Within DFT (r2SCAN), TmRhSn (10-10) in P-62m (outermost layer Tm, subsurface Rh) is found to have a change in distance of the outermost Tm atoms from the slab midplane on relaxation of -0.24 Å. Within DFT (r2SCAN), the (100) surface of LaMg4Rh in Pmma (ending in half a plane of Mg over Mg and LaMgRh) is found to have a change in distance of the outermost Mg atoms from the slab midplane on relaxation of -0.23 Å. ZnPtSbO6 (0001) in P-31c (outermost layer half a plane of Zn, subsurface 3 O) was studied in DFT (r2SCAN), where its change in distance of the outermost Zn atoms from the slab midplane on relaxation equals -1.16 Å. Ca2RhZn3 (10-11) in R-3m (outermost layer half a plane of Zn, subsurface Ca) was studied in DFT (r2SCAN), where its change in distance of the outermost Zn atoms from the slab midplane on relaxation equals -0.31 Å. Within DFT (r2SCAN), Ti6Sn2P (10-10) in P-62m (outermost layer Ti, subsurface Sn) is found to have a change in distance of the outermost Ti atoms from the slab midplane on relaxation of -0.20 Å. Within DFT (r2SCAN), SrMnCuGe2 (001) in I-4m2 (outermost layer half a plane of Sr, subsurface Ge) is found to have a change in distance of the outermost Sr atoms from the slab midplane on relaxation of -0.30 Å. Within DFT (r2SCAN), ordered Hg0.2Cd0.8O (010) in C2/m (outermost layer HgCd4O5, subsurface HgCd4O5) is found to have a change in distance of the outermost Cd atoms from the slab midplane on relaxation of -0.11 Å, a change in distance of the outermost O atoms from the slab midplane on relaxation of -0.08 Å and a change in distance of the outermost Hg atoms from the slab midplane on relaxation of 0.15 Å. Within DFT (r2SCAN), AgHg2AlS4 (100) in I-42m (outermost layer 2 S, subsurface AgHg2Al) is found to have a change in distance of the outermost S atoms from the slab midplane on relaxation of 0.19 Å. YCo2Si (100) in Cmcm (outermost layer YCo2Si, subsurface YCo2Si) was studied in DFT (r2SCAN), where its change in distance of the outermost Y atoms from the slab midplane on relaxation equals -0.07 Å and its change in distance of the outermost Si atoms from the slab midplane on relaxation equals 0.04 Å. Within DFT (r2SCAN), SrCaSi (101) in Pnma (outermost layer SrSi, subsurface Sr) is found to have a change in distance of the outermost Si atoms from the slab midplane on relaxation of -0.27 Å and a change in distance of the outermost Sr atoms from the slab midplane on relaxation of 0.18 Å. NiGaGe (100) in F-43m (outermost layer half a plane of Ni, subsurface GaGe) was studied in DFT (r2SCAN), where its change in distance of the outermost Ni atoms from the slab midplane on relaxation equals -0.37 Å. Within DFT (r2SCAN), the (0001) surface of Ca3(PO4)2 in R-3m (ending in Ca over 3 O) is found to have a change in distance of the outermost Ca atoms from the slab midplane on relaxation of -0.18 Å. The (010) surface of NaIO2F2 in Cmcm (ending in 2 O over IF2) was studied in DFT (r2SCAN), where its change in distance of the outermost O atoms from the slab midplane on relaxation equals 0.01 Å. BaMg2P2 (103) in I4/mmm (outermost layer Mg, subsurface P) was studied in DFT (r2SCAN), where its change in distance of the outermost Mg atoms from the slab midplane on relaxation equals -0.03 Å. Within DFT (r2SCAN), the (101) surface of Zn2InGa2 in I4/mmm (ending in half a plane of In over Ga) is found to have a change in distance of the outermost In atoms from the slab midplane on relaxation of -0.25 Å. Within DFT (r2SCAN), RbBF4 (001) in Pnma (outermost layer F, subsurface F and Rb) is found to have a change in distance of the outermost F atoms from the slab midplane on relaxation of -0.02 Å. Within DFT (r2SCAN), NaSbF6 (111) in Fm-3m (outermost layer half a plane of Na, subsurface 3 F) is found to have a change in distance of the outermost Na atoms from the slab midplane on relaxation of -1.79 Å. MgHfO3 (11-20) in R3c (outermost layer O, subsurface 2 O) was studied in DFT (r2SCAN), where its change in distance of the outermost O atoms from the slab midplane on relaxation equals -0.09 Å. Within DFT (r2SCAN), the (010) surface of ZnAlON in Pmc21 (ending in O over Al) is found to have a change in distance of the outermost O atoms from the slab midplane on relaxation of -0.12 Å. monoclinic Ba2BiTaO6 (001) (outermost layer half a plane of Bi, subsurface O) was studied in DFT (r2SCAN), where its change in distance of the outermost Bi atoms from the slab midplane on relaxation equals -0.19 Å. Within DFT (r2SCAN), SrHf(BO3)2 (10-14) in R-3 (outermost layer O, subsurface O and SrHfB2O2) is found to have a change in distance of the outermost O atoms from the slab midplane on relaxation of -0.32 Å. Within DFT (r2SCAN), PdSn (100) in Pnma (outermost layer Sn, subsurface Pd) is found to have a change in distance of the outermost Sn atoms from the slab midplane on relaxation of -0.08 Å. Within r2SCAN+rVV10, the (110) surface of Hg2CdTe2Se in Cmc21 (ending in Cd over HgTeSe) is found to have a change in distance of the outermost Cd atoms from the slab midplane on relaxation of -0.68 Å. Within DFT (r2SCAN), the (0001) surface of Cr2Te3 in P-31c (ending in half a plane of Cr over 3 Te) is found to have a change in distance of the outermost Cr atoms from the slab midplane on relaxation of -0.32 Å.